Calculations on a neutral Hg-on-Mg antisite in MgHgSe2 in I-42d (32-atom cell, from the pure elements) with HSE06 (remark: doubtful: it includes the strain energy of another functional's geometry) yield a formation energy of 2.24 eV.

With r2SCAN, we obtain for a (100) slab of AlPdMg4 (about 10 Å thick, with Ag for the outermost Mg) a work function of 4.36 eV.

Calculations on a (11-20)-oriented Nb3TiCN3 surface in R3m, rhombohedral (6.2 Å film) with HSE03 yield a density of states within about 0.2 eV of the Fermi level of 0.324 states/eV per atom.

Calculations on a neutral Hf vacancy in HfZrN2 in P-6m2 (48-atom cell) with AM05 yield a density of states within about 0.4 eV of the Fermi level of 0.262 states/eV per atom.